compound  case  functional  remark  dopant segregation energy referenced to the film's central layers (negative when segregation is favoured) [eV per Si]
T-phase (P42/nmc) HfO2 (101) film with 6 layers of metal ions and vacuum on both sides  indexed on a 3.6 × 3.6 × 5.2 Å cell, 1×2 cell, bare, doped with 1 Si for Hf per 89 Å² cell, dopants in the outermost cation layer  LDA on r2SCAN+rVV10 geometries  the same calculation in r2SCAN+rVV10 missed its lab check; the doped film is only metastable  0.072